Relaxed structures from a DFT study of one impact of a neutral 50 eV Ar atom on Si0.5Ge0.5(100)-(2×1), with one Cl on each dimer atom; on a line that passes 1.64 Å from Cl 2.0 Å above the top and 1.44 Å from Cl 1.9 Å above the top

They can include metastable forms, forms that only their symmetry keeps from distorting, and reference structures, such as a clean host or a free molecule. Many lattices were held, and may come from another functional. Learned potentials proposed many of the starting structures, and made any amorphous part.

A slab after an impact (16 Cl, 56 Ge, 32 H and 56 Si atoms), relaxed in r2SCAN with the first 64 atoms held:
160
Lattice="11.0667 11.0667 0 -11.0667 11.0667 0 0 0 25.2" pbc="T T F"
H -0.812 1.961 2.027
H 0.814 3.579 2.035
H -3.577 4.716 2.039
H 1.926 4.693 2.019
H -1.945 6.337 2.039
H 3.593 6.367 2
H -6.345 7.495 2.027
H -0.819 7.492 2.04
H 4.722 7.495 2.027
H -4.719 9.117 2.04
H 0.82 9.111 2.042
H 6.348 9.117 2.04
H -9.136 10.231 2.012
H -3.603 10.232 2.009
H 1.931 10.231 2.012
H 7.464 10.232 2.009
H -7.471 11.91 2.008
H -1.937 11.904 2.006
H 3.596 11.91 2.008
H 9.13 11.904 2.006
H -6.362 12.985 2.013
H -0.812 13.028 2.027
H 4.704 12.985 2.013
H 0.814 14.645 2.035
H -4.697 14.669 2.013
H 6.37 14.669 2.013
H -3.577 15.783 2.039
H 1.926 15.76 2.019
H -1.945 17.403 2.039
H 3.593 17.434 2
H -0.819 18.559 2.04
H 0.82 20.177 2.042
Si 0 2.767 2.954
Si -2.767 5.533 2.954
Ge 2.767 5.533 2.954
Si -5.533 8.3 2.954
Si 0 8.3 2.954
Si 5.533 8.3 2.954
Ge -8.3 11.067 2.954
Ge -2.767 11.067 2.954
Ge 2.767 11.067 2.954
Ge 8.3 11.067 2.954
Ge -5.533 13.833 2.954
Si 0 13.833 2.954
Ge 5.533 13.833 2.954
Si -2.767 16.6 2.954
Ge 2.767 16.6 2.954
Si 0 19.367 2.954
Si 1.383 1.383 4.337
Ge -1.383 4.15 4.337
Si 4.15 4.15 4.337
Si -4.15 6.917 4.337
Si 1.383 6.917 4.337
Si 6.917 6.917 4.337
Ge -6.917 9.683 4.337
Ge -1.383 9.683 4.337
Ge 4.15 9.683 4.337
Ge 9.683 9.683 4.337
Ge -4.15 12.45 4.337
Si 1.383 12.45 4.337
Ge 6.917 12.45 4.337
Ge -1.383 15.217 4.337
Si 4.15 15.217 4.337
Si 1.383 17.983 4.337
Si 2.724 2.808 5.655
Ge -5.516 5.521 5.707
Si 0.046 5.519 5.683
Ge 5.525 5.539 5.727
Si -2.802 8.298 5.67
Ge 2.754 8.287 5.734
Si 8.252 8.305 5.692
Si -5.507 11.039 5.69
Si 5.549 11.049 5.715
Ge 0.006 11.102 5.748
Si 2.732 13.867 5.66
Si 0.046 16.583 5.698
Ge 2.76 19.34 5.726
Ge -0.004 0.047 5.756
Ge -2.739 2.74 5.779
Ge -2.757 13.812 5.793
Ge -6.966 12.42 6.944
Ge -1.401 6.897 6.975
Ge 4.118 12.451 6.984
Ge -1.424 17.949 6.99
Si 1.372 20.737 7.036
Si -4.132 4.148 7.062
Si 1.365 4.131 7.101
Ge -4.153 9.665 7.141
Si 1.41 9.709 7.054
Si -4.157 15.242 7.09
Si 1.372 15.193 7.104
Si -1.374 1.382 7.222
Ge -6.892 6.911 7.18
Ge 4.195 6.969 7.222
Ge 6.909 9.675 7.181
Si -1.343 12.468 7.192
Ge -0.004 8.319 8.345
Si -8.283 11.006 8.317
Si -2.784 5.538 8.352
Si 2.763 11.065 8.37
Ge -5.559 13.768 8.389
Ge 5.534 13.838 8.373
Si -2.795 16.605 8.406
Ge -0.025 19.379 8.376
Si 0.007 2.787 8.521
Ge 2.703 5.551 8.548
Si 0.05 13.81 8.53
Si -5.508 8.286 8.596
Ge -2.695 11.041 8.58
Ge 2.769 16.543 8.557
Si 5.544 8.345 8.695
Ge 8.321 11.073 8.672
Si -9.635 12.372 9.715
Si -4.094 6.836 9.827
Si -6.94 9.74 9.807
Si 1.451 12.383 9.805
Ge -1.367 15.276 9.826
Ge -1.435 4.224 9.852
Ge 4.251 4.261 9.93
Ge 1.29 6.987 9.927
Si -1.279 9.62 9.877
Si 4.09 9.83 9.878
Ge -4.153 12.469 9.935
Ge 4.19 15.13 9.935
Si -4.029 17.975 9.901
Ge 1.35 18.022 9.866
Si -1.273 20.704 9.936
Ge 6.778 12.481 9.969
Ge -7.651 13.238 10.695
Si -10.518 10.622 11.043
Si 0.474 10.635 11.043
Ge -3.331 3.331 11.121
Si -5.058 5.095 11.082
Si -0.522 6.029 11.12
Ge -2.257 7.782 11.064
Ge -8.788 8.866 11.068
Ge 2.243 8.91 11.077
Si -5.984 11.477 11.058
Ge 3.324 13.166 11.117
Ge -3.246 14.397 11.128
Si -4.935 16.193 11.132
Si -0.407 17.043 11.097
Ge -2.102 18.793 11.153
Si 5.195 11.328 11.349
Cl 6.609 9.669 11.751
Cl 0.16 0.186 12.961
Cl -5.518 5.649 13.002
Cl -0.056 11.133 12.961
Cl 2.448 13.935 12.97
Cl 0.083 16.486 12.997
Cl -0.035 5.526 13.051
Cl 5.557 5.558 13.051
Cl -8.298 8.401 13.123
Cl -2.835 8.354 13.077
Cl 2.764 8.436 13.131
Cl -5.754 11.111 13.059
Cl -2.764 2.907 13.171
Cl -2.809 13.902 13.19
Cl -2.315 18.996 13.307
Cl 5.089 11.75 13.388
